Computed values

Q: What does DFT (LDA) give for CaZrO3 (calcium zirconium trioxide) (space group R-3c) (remark: doubtful: it includes the strain energy of another functional's geometry)?
A: The formation energy is -3.65 eV/atom.
In the lab, CaZrO3 (perovskite, Pnma) shows a formation enthalpy of -1766.9 kJ/mol (298.15 K).